## ScV2Pd4Sb4 [I-42m], (101) facet
DFT-r2SCAN results
WF: 4.40 eV

## VNiSi [Pnma], (101) facet
DFT-r2SCAN results
WF: 4.16 eV